At the Boltzmann equation in r²SCAN, with Cd's mass set to 69.7 level, CdGa4P4S in R3m, no. 160 (temperature: 300, mass of: Cd, mass: 69.7) shows a wave-like tunneling fraction of the lattice thermal conductivity at 300 K from the Boltzmann transport equation in r2SCAN with the mass of one element altered of 0.61 %, a four-phonon scattering fraction for heat-carrying modes at 300 K from the Boltzmann transport equation with r2SCAN and an altered atomic mass for one element of 13.0 %, a phonon MFP at 50% κ_L accumulation at 300 K from the r2SCAN BTE with the atomic mass of one element modified of 199.1 nm, a lattice thermal conductivity along the a axis at 300 K from the Boltzmann transport equation in r2SCAN with the atomic mass of one element changed of 30.71 W m-1 K-1, a r2SCAN lattice thermal conductivity κ_lat in the b direction at 300 K from the Boltzmann transport equation with one element's mass altered of 30.71 W m-1 K-1 and a κ_ph ∥ c (300 K, phonon BTE, DFT-r2SCAN, modified mass for one element) of 17.16 W m-1 K-1.
According to Boltzmann equation in r²SCAN, with B's mass set to 27, AlBN2 in P-4m2 (temperature: 300, grain: 20, mass of: B, mass: 27.0) has a wave-like tunneling fraction of the lattice thermal conductivity at 300 K from the Boltzmann transport equation in r2SCAN with the mass of one element altered of 0.28 %, a four-phonon scattering fraction for heat-carrying modes at 300 K from the Boltzmann transport equation with r2SCAN and an altered atomic mass for one element of 3.1 %, a phonon MFP at 50% κ_L accumulation at 300 K from the r2SCAN BTE with the atomic mass of one element modified of 61.9 nm, a lattice thermal conductivity along the a axis at 300 K from the Boltzmann transport equation in r2SCAN with the atomic mass of one element changed of 69.51 W m-1 K-1, a r2SCAN lattice thermal conductivity κ_lat in the b direction at 300 K from the Boltzmann transport equation with one element's mass altered of 69.51 W m-1 K-1 and a κ_ph ∥ c (300 K, phonon BTE, DFT-r2SCAN, modified mass for one element) of 47.62 W m-1 K-1.
According to Boltzmann equation in r²SCAN, with Hf's mass set to 48, HfNb3O6 in R-3, no. 148 (temperature: 300, grain: 50, mass of: Hf, mass: 48.0) has a wave-like tunneling fraction of the lattice thermal conductivity at 300 K from the Boltzmann transport equation in r2SCAN with the mass of one element altered of 1.84 %, a four-phonon scattering fraction for heat-carrying modes at 300 K from the Boltzmann transport equation with r2SCAN and an altered atomic mass for one element of 2.1 %, a phonon MFP at 50% κ_L accumulation at 300 K from the r2SCAN BTE with the atomic mass of one element modified of 137.4 nm, a lattice thermal conductivity along the a axis at 300 K from the Boltzmann transport equation in r2SCAN with the atomic mass of one element changed of 13.94 W m-1 K-1, a r2SCAN lattice thermal conductivity κ_lat in the b direction at 300 K from the Boltzmann transport equation with one element's mass altered of 13.94 W m-1 K-1 and a κ_ph ∥ c (300 K, phonon BTE, DFT-r2SCAN, modified mass for one element) of 16.30 W m-1 K-1.
According to Boltzmann equation in r²SCAN+rVV10, with O's mass set to 4, TaOBr2 in C2/m, no. 12 (temperature: 300, mass of: O, mass: 4.0) has a wave-like tunneling fraction of the lattice thermal conductivity at 300 K from the Boltzmann transport equation in r2SCAN with the mass of one element altered of 1.00 %, a four-phonon scattering fraction for heat-carrying modes at 300 K from the Boltzmann transport equation with r2SCAN and an altered atomic mass for one element of 11.0 %, a phonon MFP at 50% κ_L accumulation at 300 K from the r2SCAN BTE with the atomic mass of one element modified of 36.6 nm, a lattice thermal conductivity along the a axis at 300 K from the Boltzmann transport equation in r2SCAN with the atomic mass of one element changed of 1.82 W m-1 K-1, a r2SCAN lattice thermal conductivity κ_lat in the b direction at 300 K from the Boltzmann transport equation with one element's mass altered of 21.70 W m-1 K-1 and a κ_ph ∥ c (300 K, phonon BTE, DFT-r2SCAN, modified mass for one element) of 14.50 W m-1 K-1.
According to Boltzmann equation in r²SCAN+rVV10, with Se's mass set to 32.1, MoSeS in P-3m1, no. 164 (temperature: 300, mass of: Se, mass: 32.1) has a wave-like tunneling fraction of the lattice thermal conductivity at 300 K from the Boltzmann transport equation in r2SCAN with the mass of one element altered of 0.00 %, a four-phonon scattering fraction for heat-carrying modes at 300 K from the Boltzmann transport equation with r2SCAN and an altered atomic mass for one element of 3.0 %, a phonon MFP at 50% κ_L accumulation at 300 K from the r2SCAN BTE with the atomic mass of one element modified of 136.5 nm, a lattice thermal conductivity along the a axis at 300 K from the Boltzmann transport equation in r2SCAN with the atomic mass of one element changed of 84.47 W m-1 K-1, a r2SCAN lattice thermal conductivity κ_lat in the b direction at 300 K from the Boltzmann transport equation with one element's mass altered of 84.47 W m-1 K-1 and a κ_ph ∥ c (300 K, phonon BTE, DFT-r2SCAN, modified mass for one element) of 2.03 W m-1 K-1.
At the Boltzmann equation in r²SCAN, with Be's mass set to 24.3 level, Mg2BeSi3P6 in I-42d (temperature: 300, mass of: Be, mass: 24.3) shows a wave-like tunneling fraction of the lattice thermal conductivity at 300 K from the Boltzmann transport equation in r2SCAN with the mass of one element altered of 2.85 %, a four-phonon scattering fraction for heat-carrying modes at 300 K from the Boltzmann transport equation with r2SCAN and an altered atomic mass for one element of 5.7 %, a phonon MFP at 50% κ_L accumulation at 300 K from the r2SCAN BTE with the atomic mass of one element modified of 151.8 nm, a lattice thermal conductivity along the a axis at 300 K from the Boltzmann transport equation in r2SCAN with the atomic mass of one element changed of 19.00 W m-1 K-1, a r2SCAN lattice thermal conductivity κ_lat in the b direction at 300 K from the Boltzmann transport equation with one element's mass altered of 19.00 W m-1 K-1 and a κ_ph ∥ c (300 K, phonon BTE, DFT-r2SCAN, modified mass for one element) of 16.86 W m-1 K-1.
At the Boltzmann equation in r²SCAN+rVV10, with O's mass set to 21.1 level, wurtzite BeO in P6_3mc, no. 186 (temperature: 300, grain: 20, mass of: O, mass: 21.1) shows a wave-like tunneling fraction of the lattice thermal conductivity at 300 K from the Boltzmann transport equation in r2SCAN with the mass of one element altered of 0.00 %, a four-phonon scattering fraction for heat-carrying modes at 300 K from the Boltzmann transport equation with r2SCAN and an altered atomic mass for one element of 3.0 %, a phonon MFP at 50% κ_L accumulation at 300 K from the r2SCAN BTE with the atomic mass of one element modified of 83.6 nm, a lattice thermal conductivity along the a axis at 300 K from the Boltzmann transport equation in r2SCAN with the atomic mass of one element changed of 291.81 W m-1 K-1, a r2SCAN lattice thermal conductivity κ_lat in the b direction at 300 K from the Boltzmann transport equation with one element's mass altered of 291.81 W m-1 K-1 and a κ_ph ∥ c (300 K, phonon BTE, DFT-r2SCAN, modified mass for one element) of 288.04 W m-1 K-1.
At the Boltzmann equation in r²SCAN, with In's mass set to 31 level, In2P3N7 in P-42_1m, no. 113 (temperature: 300, mass of: In, mass: 31.0) shows a wave-like tunneling fraction of the lattice thermal conductivity at 300 K from the Boltzmann transport equation in r2SCAN with the mass of one element altered of 26.99 %, a four-phonon scattering fraction for heat-carrying modes at 300 K from the Boltzmann transport equation with r2SCAN and an altered atomic mass for one element of 19.2 %, a phonon MFP at 50% κ_L accumulation at 300 K from the r2SCAN BTE with the atomic mass of one element modified of 7.1 nm, a lattice thermal conductivity along the a axis at 300 K from the Boltzmann transport equation in r2SCAN with the atomic mass of one element changed of 3.90 W m-1 K-1, a r2SCAN lattice thermal conductivity κ_lat in the b direction at 300 K from the Boltzmann transport equation with one element's mass altered of 3.90 W m-1 K-1 and a κ_ph ∥ c (300 K, phonon BTE, DFT-r2SCAN, modified mass for one element) of 3.01 W m-1 K-1.